Calculated properties

MACE-MPA-0 (machine-learned potential) predicts that orthorhombic ordered SnSe0.25Te0.75 in Pmmm, #47 has a volume of 31 Å³ per atom.
hybrid DFT (HSE06) predicts that BaLaTe2 in R-3m (-1% biaxial strain in the (0001) plane) has a volume of 37 Å³ per atom.
PET-OMat-S+D3(BJ) (machine-learned potential) predicts that tetragonal AgCuAlGaTe4 in I-4, #82 has a volume of 28 Å³ per atom.
DFT (LDA) predicts that hexagonal Ti4NiGaC2 in P-6m2, #187 has a volume of 12 Å³ per atom.
DFT (r2SCAN) gives SnTaNbS6 in Cm a volume of 24 Å³ per atom.
DFT (r2SCAN) predicts that tetragonal ZrTaW2Ge2 in P4mm, #99 has a volume of 17 Å³ per atom.
DFT (r2SCAN) gives trigonal HfNb2RuN4 in P3m1, #156 a volume of 11 Å³ per atom.
DFT (r2SCAN) predicts that tetragonal CoPt2Ni in P4/mmm, #123 has a volume of 13 Å³ per atom.
OFR2 gives GaBAsSb in Pmm2 (at 1.5 GPa) a volume of 20 Å³ per atom.
DFT (r2SCAN) gives rhombohedral MgTiN2 in R-3m, #166 a volume of 10 Å³ per atom.
HSE06+D3 gives ClF in P21/c a volume of 21 Å³ per atom.
r²SCAN+SOC gives ScLaPt2Al2 in P-3m1 (at 12 GPa) a volume of 18 Å³ per atom.
hybrid DFT (HSE06) predicts that tetragonal Al4P2BiSb in P-4m2, #115 has a volume of 25 Å³ per atom.
MACE-MPA-0+D3(BJ) (machine-learned potential) predicts that rhombohedral PbB2HfSe6 in R-3, #148 has a volume of 24 Å³ per atom.
r²SCAN+SOC predicts that tetragonal Pd2Au2Al in I4/mmm, #139 has a volume of 16 Å³ per atom.
DFT (LDA) gives Rb2HfCl4Br2 in I4/mmm a volume of 27 Å³ per atom.
PET-OMat-S (machine-learned potential) predicts that CaLaInSn in F-43m has a volume of 30 Å³ per atom.
HSE12s predicts that trigonal V2CuCS2 in P3m1, #156 has a volume of 13 Å³ per atom.
DFT (PBEsol) predicts that RbK2LaI6 in R3 has a volume of 50 Å³ per atom.
DFT (r2SCAN) predicts that tetragonal YSc2InN in P4/mmm, #123 has a volume of 19 Å³ per atom.
rev-vdW-DF2 predicts that monoclinic Cu2CdGeSeSTe2 in Cm, #8 has a volume of 26 Å³ per atom.
DFT (PBEsol) predicts that monoclinic ordered In0.75Ga0.25Te0.25S0.75 in Pm, #6 has a volume of 24 Å³ per atom.
PET-OMat-S (machine-learned potential) gives hexagonal YIn2GaO6 in P-6m2, #187 a volume of 14 Å³ per atom.
BEEF-vdW predicts that monoclinic TiMoReS6 in Cm, #8 (external pressure of 3 GPa) has a volume of 18 Å³ per atom.